We ran the study of a defect (r2SCAN+rVV10, against HSE06's band edges) on P at the Te position (P_Te) in ordered GeTe0.25Se0.75 (Pmn21, no. 31) and found that its E_form (mid-gap Fermi level, growth conditions favoring the defect) is 0.19 eV and its ΔHf of the defect at EF = E_VBM + Eg/2 on its energetically preferred site, in its most favorable growth limit is 0.19 eV.
When interstitial As in Cu2CdGeSeS3 (Cm) is calculated with the study of a defect (r2SCAN, against HSE06's band edges), the E_form (mid-gap Fermi level, growth conditions favoring the defect) is 3.03 eV and the interstitial E_f at EF = Eg/2 (elemental chemical potential) is 2.87 eV.
When an Al interstitial (Al_i) in GaGe2Sb (I-42d, no. 122) is calculated with the study of a defect (r2SCAN+rVV10, against HSE06's band edges), the E_form (mid-gap Fermi level, growth conditions favoring the defect) is 2.39 eV and the interstitial E_f at EF = Eg/2 (elemental chemical potential) is 2.33 eV.
When Sc on Ti's site in orthorhombic CaTiO3 (Pnma) is calculated with the study of a defect (r2SCAN, against HSE06's band edges), the E_form (mid-gap Fermi level, growth conditions favoring the defect) is 0.34 eV and the ΔHf of the defect at EF = E_VBM + Eg/2 on its energetically preferred site, in its most favorable growth limit is 0.34 eV.
We ran the study of a defect (r2SCAN+rVV10, against HSE06's band edges) on a Cd interstitial (Cd_i) in ZrSnO3 (R-3, no. 148) and found that its E_form (mid-gap Fermi level, growth conditions favoring the defect) is 0.95 eV and its interstitial E_f at EF = Eg/2 (elemental chemical potential) is 0.95 eV.
When a Co interstitial (Co_i) in 2H-silicon carbide (P63mc, no. 186) is calculated with the study of a defect (r2SCAN, against HSE06's band edges), the E_form (mid-gap Fermi level, growth conditions favoring the defect) is 5.16 eV and the interstitial E_f at EF = Eg/2 (elemental chemical potential) is 4.79 eV.
When interstitial Be in Bi3ScO6 (R-3) is calculated with the study of a defect (r2SCAN, against HSE06's band edges), the E_form (mid-gap Fermi level, growth conditions favoring the defect) is 1.58 eV and the interstitial E_f at EF = Eg/2 (elemental chemical potential) is -2.24 eV.
When V on In's site in InAlP2 (P-4m2) is calculated with the study of a defect (r2SCAN, against HSE06's band edges), the E_form (mid-gap Fermi level, growth conditions favoring the defect) is 1.48 eV.
When the Si self-interstitial (Si_i) in BaCaSi (Pnma, no. 62) is calculated with the study of a defect (r2SCAN, against HSE06's band edges), the E_form (mid-gap Fermi level, growth conditions favoring the defect) is 1.34 eV and the interstitial E_f at EF = Eg/2 (elemental chemical potential) is 0.66 eV.
We ran the study of a defect (r2SCAN, against HSE06's band edges) on a S interstitial (S_i) in Mg2ZnO3 (P-3m1, no. 164) and found that its E_form (mid-gap Fermi level, growth conditions favoring the defect) is 6.13 eV and its interstitial E_f at EF = Eg/2 (elemental chemical potential) is 5.41 eV.
When interstitial Cd in Ag2SnTe2Se (Cmc21) is calculated with the study of a defect (r2SCAN+rVV10, against HSE06's band edges), the E_form (mid-gap Fermi level, growth conditions favoring the defect) is 1.34 eV and the interstitial E_f at EF = Eg/2 (elemental chemical potential) is 0.20 eV.
When Cr at the Ag position (Cr_Ag) in Ag2CdSiS4 (I-42m, no. 121) is calculated with the study of a defect (r2SCAN, against HSE06's band edges), the E_form (mid-gap Fermi level, growth conditions favoring the defect) is 1.70 eV.
We ran the study of a defect (r2SCAN, against HSE06's band edges, with one trapped carrier's self-interaction removed) on Na at the Ca position (Na_Ca) in Ca3GeH2 (Cmcm, no. 63) and found that its E_form (mid-gap Fermi level, growth conditions favoring the defect) is 0.48 eV.
We ran the study of a defect (r2SCAN+rVV10, against HSE06's band edges) on interstitial H in Bi4As2Se3 (P-3m1) and found that its E_form (mid-gap Fermi level, growth conditions favoring the defect) is 1.07 eV.
When Ga at the Sn position (Ga_Sn) in Be2Sn2AsP3 (C2, no. 5) is calculated with the study of a defect (r2SCAN, against HSE06's band edges), the E_form (mid-gap Fermi level, growth conditions favoring the defect) is 0.05 eV and the ΔHf of the defect at EF = E_VBM + Eg/2 on its energetically preferred site, in its most favorable growth limit is 0.05 eV.
When Fe at the Si position (Fe_Si) in forsterite (magnesium orthosilicate) (Pnma, no. 62) is calculated with the study of a defect (r2SCAN, against HSE06's band edges), the E_form (mid-gap Fermi level, growth conditions favoring the defect) is 0.81 eV.